DFT results

baddeleyite-type hafnium oxide, gold interstitial, total spin moment of 1 μB in the +2 charge state and 0 μB in the +1 charge state by HSE06 + one-dimensional multiphonon theory (remark: one charge is never the lowest (negative U); one vibration describes it poorly; the host also self-traps holes; such values missed their lab check badly, and real capture can be far faster) => direct multiphonon capture cross-section at 300 K (hole capture at charge +1) 2.1e-18 cm², direct multiphonon capture cross-section at 150 K (hole capture at charge +1) 2.5e-19 cm², direct multiphonon capture cross-section at 450 K (hole capture at charge +1) 6.2e-18 cm², direct multiphonon capture coefficient at 300 K (hole capture at charge +1) 1.4e-11 cm³/s, activation energy of the capture cross-section near 300 K (hole capture at charge +1) 0.07 eV
B20 CoSi(001) / 4 atomic planes of bcc Ta(110) / B20 CoSi(001) junction, layers named in order from the bottom, domain matching 5:12:5 in surface cells, strain within 3.2%, close-packed rows offset in azimuth by 8° then 8° relative to the preceding layer by r²SCAN (remark: this method missed its lab check; an idealized interface) => work of adhesion (between the Ta and the upper CoSi) 3.93 J/m²
clean m-ZrO₂(1̄11), etch step *Zr + *OH + HBr(g) → *Zr-Br + H2O(g) (HBr turning OH into H2O; once the site has reacted with 1 HBr), A = 1.33 nm² per surface cell by ωB97M-V//r²SCAN+rVV10 (remark: not checked against measurements) => activation barrier (from the adsorbed state) 0.14 eV, transition-state energy (relative to the separated reactants) -0.31 eV, reverse barrier (from the adsorbed products) 0.49 eV, overall barrier (largest rise from any state to a later one, desorption included) 0.47 eV
free pair of neutral sulfur and molybdenum atoms, lowest-energy electronic state found by scalar-relativistic r²SCAN => highest occupied orbital energy (1.1 Å apart) -3.26 eV, highest occupied orbital energy (1.2 Å apart) -3.76 eV, highest occupied orbital energy (1.3 Å apart) -3.19 eV, highest occupied orbital energy (1.4 Å apart) -4.27 eV, highest occupied orbital energy (1.5 Å apart) -4.35 eV, highest occupied orbital energy (1.6 Å apart) -4.40 eV
zinc selenide (ZnSe), fluorine interstitial by r²SCAN with HSE06 band edges (remark: a lower state may be missing) => highest stable charge 1 e, lowest stable charge -1 e
monoclinic gallium oxide, copper-for-gallium substitution, charge 0, spin 1, on the Ga site with 6 O at a mean 2.00 Å, about Cs symmetry, nucleus: O with 2 Ga at 1.84 to 1.94 Å and 1 Cu at 1.97 Å, 1.97 Å from the atom with the most spin, mean of 2 alike by HSE => net p spin on the atom (in its PAW sphere) 0.149 electrons
amorphous InGaZnO_x (In/Ga/Zn molar ratio 1/1/4), O atom (neighbours Zn at 1.92 Å (which has 4 O), Zn at 2.00 Å (4 O), Zn at 2.01 Å (4 O), Zn at 2.05 Å (4 O); 2.42 Å from the defect) at an O vacancy (charge +2; the missing O was bonded to 1 Ga and 3 Zn; nearest metals Zn at 2.2 Å, Zn at 2.4 Å, Ga at 2.4 Å, Zn at 2.6 Å and Ga at 3.1 Å) by r²SCAN with half a core hole (remark: such values missed their lab check; a learned potential made the glass) => shift of the onset of the O K-edge absorption (relative to the same atom without the defect) -0.02 eV, shift of the centroid of the O K-edge absorption (relative to the same atom without the defect) -0.29 eV
amorphous InGaZnO_x (In/Ga/Zn molar ratio 2/1/2), Ga atom (bonded to 4 O; 2.31 Å from the defect) at an O vacancy holding one H (charge +1; as H on metal; the missing O was bonded to 2 Ga and 1 Zn; nearest metals Ga at 1.8 Å, Zn at 2.1 Å, Ga at 2.3 Å, Zn at 2.9 Å and In at 3.2 Å) by r²SCAN (remark: such values missed their lab check; a learned potential made the glass) => quadrupole coupling C_Q of ⁷¹Ga 26.4 MHz, field-gradient asymmetry η 0.27
Cu₂O(100) with bridging OH at an areal density of 5.6/nm², standing in for copper's native oxide, reaction [C2H3O2]* + Hf(NMe2)4 → NMe2* + [C2H3O2]Hf(NMe2)3* (Hf(NMe2)4 = tetrakis(dimethylamido)hafnium) at a full inhibitor layer of acetic acid (bound by AcOH + OH* → C2H3O2* + H2O; 5.6 per nm²), A = 1.43 nm², P = 10 Pa by transition-state theory on rev-vdW-DF2//r²SCAN+rVV10 (remark: not checked against measurements; an unconfirmed saddle; with estimated vibrations) => Arrhenius activation energy of the reaction from the adsorbed state (250 °C) 1.58 eV, log10 of the rate constant of the reaction from the adsorbed state in s⁻¹ (250 °C) -2.1, log10 of the forward rate per site in s⁻¹, ignoring the reverse reaction (250 °C) -20.0
Al₃O₃N glass, reaction Al-O + H2O → Al-OH + H-O of one molecule with one Al-O bond, one reaction site chosen for its low-lying saddle point, scissile bond 1.85 Å, target Al with a first shell of 4 O and 1 N, leaving O shared by 3 Al at 132° and 139° to the scissile bond by r²SCAN on r²SCAN+rVV10 geometries (remark: the same calculation in r2SCAN+rVV10 missed its lab check on reaction energies; a learned potential made the glass; other bonds change too; the search is unsure in glasses with a metal) => reaction energy (from the free gas and the empty glass, negative if favourable) -0.34 eV
the gas-phase reaction Mn(OAc)2 → Mn(OAc) + OAc by a collision-limit estimate on ωB97M-V//PBE0-D3(BJ) (remark: not checked against measurements; the functionals disagree widely) => log10 of an upper bound on the high-pressure rate constant in s⁻¹ (200 °C) -33.3, log10 of an upper bound on the high-pressure rate constant in s⁻¹ (300 °C) -24.0, log10 of an upper bound on the high-pressure rate constant in s⁻¹ (400 °C) -17.4
the gas-phase dissociative electron attachment e⁻ + TeMeBr → TeMe + Br⁻ by ωB97M-V//ωB97X-D3(BJ) (remark: not checked against measurements) => thermochemical threshold energy at 0 K -1.18 eV
gaseous SiMe2(OtBu), name: (tert-butoxo)dimethylsilicon by PBE0-D3(BJ)//ωB97X-D3(BJ) (remark: not checked against measurements) => vertical ionization energy 7.02 eV, adiabatic ionization energy 5.79 eV, vertical electron affinity 0.23 eV, adiabatic electron affinity 0.84 eV, anion vertical detachment energy 1.41 eV
reduced-density amorphous SiO₂, one H2O molecule by transition-state theory on rev-vdW-DF2 on r²SCAN+rVV10 geometries (remark: not checked against measurements; the glass is a bond-switching model; uncertain by an order of magnitude or more; a real film may be far more permeable; in some cells what the saddle joins is unconfirmed, or a lower path may be missing, or the top is approximate, as no saddle converged, or one of the path's saddles is unconfirmed, so the barrier may be too low) => log10 of the permeability in mol/(m s Pa) (dilute gas, 200 °C, median over 5 cells) -12.6, log10 of the permeability in mol/(m s Pa) (dilute gas, 400 °C, median over 5 cells) -12.9, log10 of the permeability in mol/(m s Pa) (dilute gas, 900 °C, median over 5 cells) -13.1
magnesium oxide (MgO), yttrium-for-magnesium substitution, charge +1, atom: Mg with 6 O at 2.05 to 2.16 Å, 3.1 Å from the defect by r²SCAN ΔSCF (remark: such values missed their lab check, which had only other elements; the frozen core may make Mg's shifts 10 to 20% too large) => core-level Mg 2p binding-energy shift (relative to the perfect crystal) 0.50 eV, initial-state part of the Mg 2p shift (relative to the perfect crystal) 0.52 eV, final-state (screening) part of the Mg 2p shift (relative to the perfect crystal) -0.02 eV
(0001)-oriented AlN with three-quarters of a monolayer of fluorine atoms, referenced to the topmost aluminum layer, surface N atom (bonded to 4 Al; 2.2 Å below the surface's top heavy atom; one of 7 alike) by PBEsol ΔSCF on r²SCAN+rVV10 geometries (remark: its lab check passed, but had no case like this; the slab has an unscreened polarization field; the slab's own field lowers the top's lines by roughly 0.55 eV against the substrate's) => core-level N 1s binding-energy shift (relative to the substrate's own line) 0.06 eV
[VO₂F(OH)]- (solvent: water), tetrahedral geometry, singlet state by B3LYP-D4/C-PCM with no outer waters => O-H bond length of the most positive H 0.972 Å, zero-point energy 55.7 kJ/mol, coordination number of V 4
substitutional Cl atom in the top layer of Mo(111), structural relaxation displaces chlorine from the site by rev-vdW-DF2 (remark: this method missed its lab check on pure metals; run without spin, though it may be magnetic; metastable, as the impurity lies lower away from the site) => substitution energy (Cl taken from gaseous HCl minus ½ H2, Mo returned to solid Mo) -1.27 eV, segregation energy (from the like site 5.2 Å deep, negative if this site is favored) -5.13 eV
FE BaTiO₃ (tetragonal, P4mm, (001) orientation) contacted on both sides by TiC(001) electrodes shorted together, 17 cation planes thick, ending in TiO2, rock-salt TiC strained to fit the film, abrupt single-domain model by r²SCAN+rVV10 (remark: not checked against measurements; the electrode is strained by up to 8.2%; carriers spilled into the film in r2SCAN+rVV10, so barriers and fields reflect a pinned band edge, not the interface) => out-of-plane electric field in the film (negative if it opposes the polarization) -2.4 MV/cm
gas-phase reaction RuO4 + Si(NH2)3 → RuO3 + Si(O)(NH2)3, second reactant: a molecular model of a K centre, which is a threefold Si with an unpaired electron; surface modeled: silicon nitride by ωB97M-V//ωB97X-D3(BJ) (remark: not checked against measurements; the pair has a much lower bound form, so the molecule may stay on the site instead) => reaction enthalpy at 298 K -193.8 kJ/mol, Gibbs energy of reaction at 100 °C and 1 bar -201.7 kJ/mol, Gibbs energy of reaction at 200 °C and 1 bar -203.9 kJ/mol, Gibbs energy of reaction at 300 °C and 1 bar -206.2 kJ/mol, Gibbs energy of reaction at 400 °C and 1 bar -208.6 kJ/mol
one Ag adatom on unsupported monolayer graphene bearing a divacancy in the 555-777 configuration by RPBE on r²SCAN+rVV10 geometries (remark: not checked against measurements) => barrier to pass through the sheet from where it lands 6.35 eV
gaseous ZrF4(NMe3), name: tetrafluoro(trimethylamine)zirconium by ωB97M-V//ωB97X-D3(BJ) => N 2p share of the orbital emptied by vertical ionization 56 %, H 1s share of the orbital emptied by vertical ionization 21 %, C 2p share of the orbital emptied by vertical ionization 10 %, F 2p share of the orbital emptied by vertical ionization 4 %, root-mean-square radius of the orbital emptied by vertical ionization 1.7 Å
iridium in place of an ruthenium atom in amorphous Ru₇₂B₂₈, average over sites by RPBE on r²SCAN geometries (remark: the same calculation in r2SCAN missed its lab check; a learned potential made the glass; sites were chosen for an easy hop of the host's atom) => activation energy of the vacancy hop relative to Ru's own (barrier difference less binding) -0.07 eV
a shorted capacitor of polar (Pca21) Hf0.5Zr0.5O2 (001) between W(110) electrodes, 10 cation planes thick, ordered alloy, bcc W strained to fit the film, abrupt single-domain model, polarization counted from cubic fluorite, planes counted from the interface that the polarization points away from by r²SCAN+rVV10 (remark: not checked against measurements) => density of states at the Fermi level in cation plane 1 0.10 per eV per cation, density of states at the Fermi level in cation plane 2 0.0055 per eV per cation, density of states at the Fermi level in cation plane 3 0.00028 per eV per cation, density of states at the Fermi level in cation plane 4 2e-05 per eV per cation, density of states at the Fermi level in cation plane 5 1.7e-06 per eV per cation, density of states at the Fermi level in cation plane 6 3.6e-06 per eV per cation
free pair of neutral phosphorus and calcium atoms, lowest-energy electronic state found by scalar-relativistic r²SCAN => highest occupied orbital energy (0.45 Å apart) -1.99 eV, highest occupied orbital energy (0.5 Å apart) -2.38 eV, highest occupied orbital energy (0.6 Å apart) -2.95 eV, highest occupied orbital energy (0.7 Å apart) -3.24 eV, highest occupied orbital energy (0.8 Å apart) -3.60 eV, highest occupied orbital energy (0.9 Å apart) -3.12 eV
amorphous In-Ga-Zn oxide (In:Ga:Zn = 1:1:2), O atom (bonded to 1 In and 2 Ga at 1.83 to 2.26 Å), defect-free, quenched sample 2 by r²SCAN (remark: such values missed their lab check; a learned potential made the glass) => quadrupole coupling C_Q of ¹⁷O 5.56 MHz, field-gradient asymmetry η 0.53
aqueous-phase B–F hydrolysis of [B(OH)F₂–F]⁻ with H₃O⁺ acting as the acid, dissociative mechanism, 3 additional explicit waters, etchant concentration 1 mol/L by ωB97M-V/SMD//B3LYP-D4 (remark: this method missed its lab check; the change with temperature is unreliable; rough, as its top isn't a saddle) => Gibbs energy barrier at 80 °C (largest rise from the reactants or any minimum reached first) 82.2 kJ/mol, log10 of the Eyring rate per bond in s⁻¹ (80 °C, 1 mol/L of etchant) 0.7, Gibbs energy barrier at 160 °C (largest rise from the reactants or any minimum reached first) 96.0 kJ/mol, log10 of the Eyring rate per bond in s⁻¹ (160 °C, 1 mol/L of etchant) 1.4
dissociation of adsorbed Ta(NH₂)F₅ to adsorbed TaF₅ and NH₂ on N-terminated ε-TaN(101̄1) by rev-vdW-DF2 (remark: this method missed its lab check; a bond is so stretched that an adsorbate may be little more than its pieces; the barrier may be far too high, as the path may not begin at the reactant's lowest pose) => activation barrier from the adsorbed reactant 1.01 eV
Si-Si bond cleavage in SiH₂(OH)-SiH₂OH (a cluster model of silicon) by F⁻ in aqueous solution, 3 extra explicit H2O, [etchant] = 1 M, associative pathway by r²SCAN-D4/SMD//B3LYP-D4 (remark: this method missed its lab check; the change with temperature is unreliable) => log10 of the Eyring rate per bond in s⁻¹ (80 °C, 1 mol/L of etchant) 1.9
cleavage of CH₃NH* into CH₃* and NH* on δ-Ni₂Si(100) terminated by Ni (axis convention b < a < c) by harmonic transition-state theory on r²SCAN+rVV10//rev-vdW-DF2 (remark: the same calculation in rev-vdW-DF2 missed its lab check on barriers) => log10 of the forward rate constant in s⁻¹ (200 °C) -3.7, log10 of the forward rate constant in s⁻¹ (300 °C) -0.7, log10 of the forward rate constant in s⁻¹ (400 °C) 1.5, log10 of the backward rate constant in s⁻¹ (300 °C, per site at unit coverages) 0.4
O-vacancy defect near the interface of an amorphous Al₂O₃ film on amorphous SiO₂, z = 3.1 Å into a-SiO₂ (z = 0 at interface 1), bonding neighbors: 2 Si by r²SCAN (remark: one site in one model; a metastable level in HSE06; includes a wider rearrangement of the stack; the same calculation in HSE06 missed its lab check) => transition level above valence band of amorphous Al2O3 (+2/+1) 1.63 eV, transition level above valence band of amorphous Al2O3 (+1/0) 0.54 eV
the gas-phase ion-pair formation e⁻ + MgF(OH) → Mg(OH)⁺ + F⁻ + e⁻ by CCSD(T)//ωB97X-D3(BJ) (remark: not checked against measurements) => thermochemical threshold energy at 0 K 10.14 eV